{"compound": "cubic C", "space_group": "Fd3̄m", "system": "substitutional Mg atom adjacent to a H interstitial defect, charge +1, spin 1, about C3v symmetry, nucleus: C with 4 C at 1.50 to 1.55 Å, 2.34 Å from the atom with the most spin, mean of 3 alike", "method": "r2SCAN on HSE06 geometries", "remark": "in a test radical the isotropic part was over 25% off the all-electron value", "isotropic HFCC for ¹³C [MHz]": 8.35, "anisotropic ¹³C HFC A_aniso (A∥ = A_iso + 2A_aniso) [MHz]": 1.88}
{"compound": "3C-SiC", "space_group": "F4̄3m", "system": "Co-for-Si substitution, 3C polytype, charge -2, spin 3/2, about Td symmetry, nucleus: C with 4 Si at 1.87 to 1.90 Å, 4.77 Å from the atom with the most spin, mean of 12 alike", "method": "HSE06", "isotropic HFCC for ¹³C [MHz]": 2.89, "anisotropic ¹³C HFC A_aniso (A∥ = A_iso + 2A_aniso) [MHz]": 0.37, "atomic spin population (Voronoi partitioning) [electrons]": 0.007, "PAW-sphere s spin population of the atom [electrons]": 0.001, "p contribution to the site's PAW-sphere spin magnetisation [electrons]": 0.004}